{"formula": "oxygen interstitial in low-density a-InGaZnO4 with a density of 5.53 g cm⁻³", "case": "at a site where it rests at charge 0 as a peroxide ion, with O bonded to Zn at 1.89 Å, In at 2.10 Å, and O bonded to Ga at 1.88 Å, Zn at 2.13 Å", "xc": "HISS", "remark": "a learned potential made the glass; not checked against measurements, and a related check on crystals missed; one site in one model; includes a lasting rearrangement of the glass", "(2-/0) defect level below the bottom of the conduction band [eV]": 1.26, "(2-/0) defect level above the top of the valence band [eV]": 2.04}